First-principles data

## amorphous Al2O3 on amorphous SiO2, O atom (bonded to 1 Si at 1.63 Å and 1 Al at 1.69 Å with an angle of 124°; 4.7 Å from the defect's centre; 0.8 Å into the amorphous SiO2 from the interface) at interstitial H (charge -1; 2.2 Å into the amorphous Al2O3 from the interface) in a stack
r2SCAN ΔSCF on HSE06 geometries results
remark: atoms' shifts narrowly missed their lab check; one small model of the interface; includes a wider rearrangement of the stack
core-level O 1s binding-energy shift (relative to the same atom without the defect): -0.56 eV

## bond scission SiH₃Cl* → SiH₃* + Cl* on Ru/Si-terminated CsCl-structure RuSi(110) bearing 2.1 coadsorbed trimethylenemethane per nm², 0.97 nm² cell, tmm: trimethylenemethane
r2SCAN+rVV10//rev-vdW-DF2 results
remark: not checked against measurements; it may split as it lands
reaction energy (each species adsorbed separately): 0.06 eV

## N out-diffusion at the Ru(10-11) surface, 1.5 N atoms/nm², from the most stable subsurface site within 2.15 Å of the surface to the most stable surface site
RPBE + harmonic transition-state theory on rescaled rev-vdW-DF2 geometries and vibrations results
remark: the same calculation in rev-vdW-DF2 missed its lab check
log10 of the rate constant in s⁻¹ (200 °C): 11.8
log10 of the rate constant in s⁻¹ (300 °C): 12.0
log10 of the rate constant in s⁻¹ (400 °C): 12.2

## zinc-blende SiGe, Fe dopant on a Si site, atomically ordered alloy, net charge -1, electron spin 5/2, point symmetry close to -43m
r2SCAN on HSE06 geometries results
remark: the ground state is unsure
net spin on all the Fe atoms: 3.72 electrons
net spin on all the Ge atoms: 0.74 electrons
net spin on all the Si atoms: 0.54 electrons

## beta-Si₃N₄, B dopant on a Si site neighboring a C dopant on a Si site, N↑ − N↓ equivalent to 1 μB at q = 0 and 0 μB at q = -1, higher-lying local minimum at q = 0
HISS results
remark: the pair isn't bound at some charges; from an extrapolated curve; such barriers missed their lab check, and real ones can be far lower
classical capture barrier from the configuration-coordinate curves (hole capture at charge -1): 0.04 eV

## hydroxylated m-ZrO₂(-111) at a bridging OH coverage of 4.5 nm⁻², Se atom (in HSe; bonded to H, and to Zr of the surface; accepting 2 H bonds from O) of reacted H2Se (split into HSe (on Zr) and H (on O)), 0.75 nm⁻² coverage
HSE06 ΔSCF on r2SCAN+rVV10 geometries results
remark: not checked against measurements; other products may be lower
core-level Se 3d5/2 binding-energy shift (relative to Se bonded to 2 H in gaseous H2Se): -3.61 eV

## free-standing (-111) slab of monoclinic (P21/c) Hf₀.₅Zr₀.₅O₂ with 6 cation layers, Hf and Zr in alternate planes, bare, doped with 1 Ta for Hf and 1 N for O per 44 Å² cell, dopants in the middle layers
r2SCAN on r2SCAN+rVV10 geometries results
remark: not checked against measurements
solution energy (taking up monoclinic TaON and giving off monoclinic HfO2): 0.469 eV per Ta
magnitude of the change on doping in the vacuum-level step: 0.17 eV

## rhombohedral ZnInGaO₄ (space group R3m), W dopant on an In site, ordered cell, 1 × 10²⁰ defects per cm³, each with charge +2 and 1 unpaired spin, no phonon scattering by free carriers, BTE-RTA at 300 K
PBEsol (partly with r2SCAN force constants) + T-matrix and Boltzmann transport results
remark: the same calculation in r2SCAN missed its lab check on dopants that give free carriers; the defect's scattering is probably a little low; leaves out scattering by the defect's spin or reorientation; the change in the bonds probably reaches beyond the atoms calculated; the real, disordered material conducts heat much less well; sensitive to a small gap between the defect's levels
phonon frequency (below which 50% of the heat is carried): 1.3 THz
phonon mean free path (below which 50% of the heat is carried): 220 nm

## sublimation Mg2(C10H18N2P)4(s) → Mg2(C10H18N2P)4(g) (C10H18N2P has SMILES CC(C)(C)c1n[n-]c(C(C)(C)C)p1), ordered model of a disordered molecular solid, P21/c symmetry, primitive-cell Z = 2
r2SCAN+rVV10//rev-vdW-DF2 results
remark: the same calculation in rev-vdW-DF2 missed its lab check on differences between like compounds
static sublimation energy (no vibrations): 226.1 kJ/mol
sublimation enthalpy at 298 K (estimated as the static energy minus 2RT): 221.1 kJ/mol

## Si(100)-(2×1) with the dangling bond of each dimer atom saturated by H, band of the Si-H stretch of SiH bonded to three Si (4 modes per cell) at the reacting site after the step Si-H* + Ru(EtCp)(dmpd) → Si-Ru(EtCp)* + Hdmpd (dmpd = 2,4-dimethylpentadienyl), computational cell 1.2 nm² in area
PBEsol results
remark: not checked against measurements; the product may have lower forms
infrared intensity (per cell, field normal to the surface): 33 km/mol

## low-cristobalite SiO₂(101) with 4.9 F per nm², ligand transfer F* + WCl6 → Cl* + WFCl5, which hands Cl to a top Si atom (originally bonded to 3 O and 1 F), periodic surface cell, 1.63 nm² in area
ωB97M-V//r2SCAN+rVV10 results
remark: not checked against measurements
adsorption energy before reaction (negative if bound): -0.46 eV
reaction energy (from the separated reactants to the separated products): 0.22 eV
reaction energy (from the separated reactants to the adsorbed products, before desorption): -0.24 eV
desorption energy of the gaseous product: 0.46 eV

## cubic Ga₃AlP₄ (space group P-43m), Ce dopant on an Al site, chemically ordered alloy
r²SCAN results
Bader charge of the Ce atom (defect charge +1): 1.69 e
Bader charge of the Ce atom (defect charge 0): 1.65 e

## the reaction SiN(C(CH3)(NCH(CH3)2))(CH(CH3)2)* → iPr-amd* + Si* on Co/Si-terminated CoSi2(110), iPr-amd: N,N'-diisopropylacetamidinate
optB88-vdW//rev-vdW-DF2 results
remark: not checked against measurements
reaction energy (each species adsorbed separately): 0.23 eV

## antiparallel bilayer of GaSe-type AlSe on GaSe sliding from AbbA BaaB to AbbA CbbC stacking, stacking listed bottom to top, anions in uppercase, layers strained to a common in-plane lattice constant
r2SCAN+rVV10 results
remark: not checked against measurements
sliding barrier (out of AbbA BaaB stacking): 13.71 meV per unit cell
sliding barrier per area (out of AbbA BaaB stacking): 1.128 meV/Å²
sliding barrier (out of AbbA CbbC stacking): 11.17 meV per unit cell

## bare GaP(110), etch step *PH2 + *PH → *P + PH3(g) (PH3 forming from PH2 and a neighbouring PH; once the site has reacted with 3 HBr), 1.25 nm² cell
RPBE//r2SCAN+rVV10 results
remark: not checked against measurements; other bonds change too; the initial surface may have a lower form
reaction energy (to the separated products, at the best site found): -0.04 eV

## gas-phase protolysis Ni(CH2CHCH2)2 + CH3C(O)OH → Ni(CH2CHCH2)(CH3C(O)O) + CH3CHCH2
transition-state theory with Eckart tunneling on PW6B95-D3(BJ)//ωB97X-D3(BJ) results
remark: the same calculation in ωB97M-V missed its lab check on rates
log10 of the rate constant in cm³ molecule⁻¹ s⁻¹ (100 °C, high-pressure limit): -21.1
log10 of the rate constant in cm³ molecule⁻¹ s⁻¹ (200 °C, high-pressure limit): -19.9
log10 of the rate constant in cm³ molecule⁻¹ s⁻¹ (300 °C, high-pressure limit): -19.0
log10 of the rate constant in cm³ molecule⁻¹ s⁻¹ (400 °C, high-pressure limit): -18.4

## cubic MgZn₃Se₄ (space group P-43m), Rh dopant on a Zn site, chemically ordered alloy
DD-RSH-CAM results
distance from the Rh atom to its nearest neighbour, Se (charge +2): 2.36 Å
displacement of the Rh atom from the lattice site (charge +2): 0.04 Å
distance from the Rh atom to its nearest neighbour, Se (charge +1): 2.42 Å
displacement of the Rh atom from the lattice site (charge +1): 0.01 Å
distance from the Rh atom to its nearest neighbour, Se (charge 0): 2.51 Å
displacement of the Rh atom from the lattice site (charge 0): 0.00 Å

## dissociation of adsorbed MoO₂I₂ into adsorbed MoOI₂ and O on CO-precovered Mo(321) (7.2 CO per nm²), slab area 1.11 × 10⁻¹⁴ cm² per cell
harmonic transition-state theory on rev-vdW-DF2 results
remark: this method missed its lab check on clean surfaces' barriers; the saddle has no imaginary mode on a rigid slab; the surface itself rearranges; the layer rearranges into a higher form than its reference, and a lower one may exist; may be too fast, as any rise to the separated fragments isn't counted
log10 of the reaction probability per collision from the gas (300 °C, if the layer doesn't block it): 0.0

## bulk LiF (space group Fm-3m), etch reaction LiF(s) + CF3COOH(g) → Li(CF3COO)(g) + HF(g)
r2SCAN+rVV10 results
overall reaction energy per atom removed: 2.37 eV

## wurtzite BeO, diffusion of interstitial Ni, path: the lowest for long-range travel within one plane, charge 0
PBEsol results
remark: a rival form or path lies close; not checked against measurements
migration volume (positive if pressure raises the barrier): 0.1 Å³
slope of the migration barrier with tensile biaxial strain in the (001) plane: -19 meV/%
slope of the migration barrier with tensile strain under uniaxial stress along [100] (minimum over orientations): -54 meV/%
slope of the migration barrier with tensile strain under uniaxial stress along [100] (maximum over orientations): 74 meV/%

## first intermediate in HF-induced Ge–Si bond rupture in water for a Ge(SiH₃)(OH)F–SiH₃ cluster representing SiGe, 3 further explicit waters, etchant at 1 mol/L, associative path; at this point: adduct
ωB97M-V/SMD//B3LYP-D4 results
Ge-Si Wiberg bond order (bond to the leaving group): 0.94
intrinsic atomic orbital charge on the central Ge: 0.93 e
intrinsic atomic orbital charge on the leaving Si: 0.41 e

## α-AlF3(01-12) at its sixfold site, reaction Al* + 3 F* + 3 CF3COOH(g) → Al vacancy + Al(CF3COO)3(g) + 3 HF(g) at a top Al atom (originally bonded to 6 F), 1.92 nm² cell
ωB97M-V//r2SCAN+rVV10 results
remark: r2SCAN+rVV10 missed its lab check on which materials etch
overall reaction energy per atom removed: 5.48 eV

## GaN(0001) with three Cl for every four top Ga atoms, one impact of a neutral 50 eV Ar atom, normal incidence, aimed 0.1 Å from the highest atom (Cl), path passing 0.13 Å from Cl 2.1 Å above the top and 0.40 Å from Ga at the top, slab at 0 K, at peak force on the projectile
r²SCAN results
remark: not checked against measurements; one trajectory, not a mean
potential energy (relative to the slab at rest and the projectile far away): 26.23 eV

## CuCl* decomposition into Cu* + Cl* on aluminum-terminated θ-CuAl₂(001) with 5.5 Cu per nm² already adsorbed, slab area 1.46 × 10⁻¹⁴ cm² per cell
harmonic transition-state theory on RPBE//rev-vdW-DF2 results
remark: the layer has a lower arrangement that the search missed; the surface itself rearranges; the layer rearranges into a lower form than its reference; a lower path, on which other bonds change too, may exist
log10 of the reaction probability per collision from the gas (300 °C): 0.0

## isolated slab with 5 metal-atom layers built from bulk antipolar Pbca HfO₂ in the (001) orientation, Miller indices referred to a 10.0 × 5.2 × 5.0 Å cell, clean surface
LDA on r2SCAN+rVV10 geometries results
remark: not checked against measurements; it may have no barrier to the lower form; only metastable
surface energy (mean of both faces): 2.02 J/m²
energy relative to the bulk monoclinic (P21/c) phase: 684.6 meV per cation
magnitude of the difference between its faces' vacuum levels: 0.00 eV

## interstitial metal atom, W, in organosilicate low-k dielectric (SiCOH) with [CH3]/[Si] = 2/3, q = +1 e, Fermi level in mid-gap, arithmetic mean over the global-minimum sites of the cells
PBEsol on r2SCAN geometries results
remark: not checked against measurements; the glass is a bond-switching model
solution energy (against bulk W): 5.97 eV
solution energy (against a free W atom): -3.17 eV

## 4H-SiC (space group P63mc), F on C's site next to Ga on Si's site, 4H polytype, charge +1, spin 1/2, on the hexagonal site of Si and the quasi-cubic site of C, about C1 symmetry, nucleus: Si with 3 C at 1.85 to 1.86 Å, with the most spin
PBEsol on HSE06 geometries results
remark: this charge is never the stable one; the isotropic part lacks core polarization
isotropic ²⁹Si hyperfine coupling a: -188 MHz
axial ²⁹Si hyperfine coupling b (A∥ = a + 2b): -46.0 MHz

## the reaction Si3H8* → SiH3SiH2SiH2* + H* on Si-terminated NbSi2(10-12) precovered with 6.5 Br per nm², 1.53 nm² cell
harmonic transition-state theory on RPBE//rev-vdW-DF2 results
remark: the surface itself rearranges; the layer rearranges into a higher form than its reference, and a lower one may exist; the barrier may be far too high, as the top wasn't joined to the reactant; getting through the layer probably has a higher barrier; no saddle, as the path falls straight to the products
log10 of the reaction probability per collision from the gas (300 °C, if the layer doesn't block it): -16.6

## hydroxylated (0001) slab of hexagonal La₂O₃ (OH coverage: 10.0 nm⁻²), C atom (bonded to H and 2 C; one of 5 alike) of intact adsorbed aniline, 0.83 nm⁻² coverage
r2SCAN+rVV10 results
remark: one of several forms of this termination; the surface is metastable, as it has a lower form; a bond of the surface opens
bond length C-H: 1.09 Å
shortest bond length C-C: 1.39 Å
longest bond length C-C: 1.40 Å
height above the adsorbate-free surface's top heavy atom: 2.1 Å

## AlN, C dopant on a N site neighboring a Li dopant on an Al site, charge -2, spin 1/2, about C3v symmetry, nucleus: N with 4 Al at 1.87 to 1.94 Å, 2.95 Å from the atom with the most spin, mean of 3 alike
HSE06 results
net p spin on the atom (in its PAW sphere): 0.023 electrons

## sinoite (Si₂N₂O), Ni dopant on a Si site, charge 0, spin 2, about C1 symmetry, nucleus: N with 2 Si at 1.75 to 1.76 Å and 1 Ni at 1.90 Å, 1.9 Å from the atom with the most spin
DD-PBE0 on HSE06 geometries results
isotropic ¹⁴N hyperfine coupling a: 15.7 MHz
axial ¹⁴N hyperfine coupling b (A∥ = a + 2b): 8.51 MHz
quadrupole coupling eQVzz/h of ¹⁴N: 4.41 MHz
net spin on the atom (in its Voronoi cell): 0.894 electrons

## hexagonal TaN (space group P-62m), diffusion of interstitial Pt
r²SCAN results
Bader charge of Pt (in the lowest state): -1.21 e
magnetic moment of Pt (in the lowest state): 0 μB
relaxation volume (in the lowest state): 22.0 Å³
shortest Pt-N distance (in the lowest state): 2.15 Å
shortest Pt-Ta distance (in the lowest state): 2.35 Å